crystal & space group & system & theory & remark & result \\
\hline
Au2ZrMg3 & Pmc21 & neutral Au-on-Mg antisite (next to 5 Au, 4 Mg and 4 Zr), 24-atom supercell & DFT-PBEsol & - & density of states within about 0.4 eV of the Fermi level 0.491 states/eV per atom \\
Al2PBi & I-42d & - & rSCAN & doubtful & mean electron effective mass 0.32 m_e \\
Ag2BeSiSe4 & I-4 & - & hybrid DFT (HSE06) & - & computed widest gap near the Fermi level 2.444 eV; computed gap between filled and empty levels 2.444 eV \\
Ni6SbTe2 & I4mm & (100) surface, 7.5 Å film & PET-OMat-S (machine-learned potential) & - & surface energy 1.0 J/m2 \\